Simulation summary

With r2SCAN+rVV10//rev-vdW-DF2, we obtain for SiH3N(CH3)2* splitting into N(CH3)2* and SiH3* on the (112) facet of tetragonal WSi2, Si-terminated, with 4.8 CH3 per nm² preadsorbed (in-plane cell area 1.24 nm²) (remark: the same calculation in rev-vdW-DF2 missed its lab check on clean surfaces' barriers; the layer rearranges into a higher form than its reference, and a lower one may exist; it binds differently on the clean surface) an E_TS(covered) − E_TS(clean), both relative to the gas phase of 1.47 eV.
Calculations on Zn-Ge codoped zincblende AlN with 8.33% and 8.33% of the cations replaced, respectively (zero pressure, one Al40Zn4Ge4N48 SQS) with HSE06 on r2SCAN+rVV10 geometries (remark: this method missed its lab check) yield a theoretical energy gap (counting any defect levels) of 3.42 eV.
With hybrid DFT (HSE06), we obtain for the W(Al) defect in AlN (charge +2, spin 1/2, about Cs symmetry, nucleus: Al with 4 N at 1.87 to 1.96 Å, 3.23 Å from the atom with the most spin) an e²qQ/h of ²⁷Al of 6.26 MHz, a η_EFG of 0.19, a Voronoi spin population of the atom of 0.012 electrons, a local s-channel spin population (PAW-sphere projection) of 0.003 electrons, an integrated p spin density inside the atomic PAW sphere of 0.006 electrons and an atomic d spin population ρ_d (PAW sphere) of 0.002 electrons.
With PBEsol on rescaled r2SCAN geometries, we obtain for one C atom captured by the B monovacancy in hexagonal TiB2 in P6/mmm (remark: not checked against measurements) a log₁₀ c_v for 50% C trapping at 100 °C (c_v in vacancies per host atom) of -108.1, a log₁₀ c_v for 50% C trapping at 400 °C (c_v in vacancies per host atom) of -59.7 and a log₁₀ c_v for 50% C trapping at 800 °C (c_v in vacancies per host atom) of -37.3.
With PBEsol on HSE06 geometries, we obtain for Ba on Hf's site next to N on O's site in monoclinic HfO2 in P21/c (charge +2, spin 1/2, on the O site with 3 Hf at a mean 2.08 Å, about C1 symmetry, nucleus: O with 1 N at 1.34 Å, 2 Hf at 2.11 to 2.53 Å and 1 Ba at 2.46 Å, 1.34 Å from the atom with the most spin) an isotropic ¹⁷O hyperfine constant A_iso of -5.40 MHz, an anisotropic part b of the ¹⁷O hyperfine interaction (A∥ = a_iso + 2b) of -25.7 MHz, a C_Q(¹⁷O) of -11.7 MHz and a Voronoi spin population of the atom of 0.147 electrons.
With HSE06-D3(BJ) on r2SCAN+rVV10 geometries, we obtain for a heterobilayer of SnSSe over ZrSe2, stacked AbC AcB, with atomic planes S, Sn, Se from the bottom up in the upper layer (stacking listed bottom to top, anions in uppercase, layers strained to a common in-plane lattice constant) (remark: not checked against measurements) an electrostatic potential of the top vacuum region relative to the bottom one of 325.3 mV.
With ωB97M-V//ωB97X-D3(BJ), we obtain for gaseous Cr(CO)4(CNMe)⁺ (quartet, cation of: tetracarbonyl(methyl isocyanide)chromium) (remark: a ground state's spin is unsure) an electronic energy difference E(doublet) − E(quartet) of 0.07 eV.
With r2SCAN+rVV10//rev-vdW-DF2, we obtain for the reaction Al(N(CH3)2)2(acac)* → Al(N(CH3)2)2* + acac* on Al-terminated Ni2Al3(10-11) (acac: acetylacetonate) (remark: the same calculation in rev-vdW-DF2 missed its lab check; the saddle has no imaginary mode on a rigid slab) an activation energy (E_a) relative to the adsorbed reactant state of 1.16 eV and an E_a,app (from the gas-phase reactant) of -2.69 eV.
Calculations on Al(Si)-Y(Hf) in hafnon (HfSiO4) (charge -1, spin 1/2, about Cs symmetry, nucleus: Hf with 8 O at 2.09 to 2.26 Å, 2.26 Å from the atom with the most spin) with DD-PBE0 on HSE06 geometries (remark: the isotropic part lacks core polarization) yield an A_iso(¹⁷⁷Hf) of -13.4 MHz and a ¹⁷⁷Hf anisotropic hyperfine parameter b (A∥ = a + 2b) of -0.59 MHz.
Calculations on an In atom (with a share of the trapped electrons; neighbours O at 2.10, 2.20, 2.24 and 2.26 Å; nearest metal In at 2.75 Å; 2.78 Å from the defect) at an O vacancy holding one H (charge -1; as H on metal; the missing O was bonded to 4 In; nearest metals In at 2.0 Å, In at 2.4 Å, Zn at 2.6 Å, In at 2.8 Å and In at 2.8 Å) in amorphous In-Ga-Zn oxide (In:Ga:Zn = 10:1:1) with LAK on r2SCAN geometries (remark: such values missed their lab check, which had only other elements; a learned potential made the glass; it may ionize in a larger cell; metals trap two of the electrons, and in HSE06 such forms are almost never as stable as charge +1; includes a lasting rearrangement of the glass) yield a ¹¹⁵In quadrupolar coupling constant C_Q of -280 MHz and a quadrupolar asymmetry of 0.18.
With r2SCAN on r2SCAN+rVV10 geometries, we obtain for intact adsorbed WCl5 on adsorbate-free Al (111) facet (areal coverage of 0.91 per square nanometer) (remark: may be in another magnetic state) a post-adsorption work function φ of 5.43 eV.
Calculations on an extra Al atom in amorphous GeS2 (Fermi level at mid-gap) with HSE06 on r2SCAN geometries (remark: not checked against measurements; a learned potential made the glass; the cell was lower at charge 0, which isn't counted; the guest binds to a flaw of the glass in some cells) yield a lowest-energy charge state of 1 e.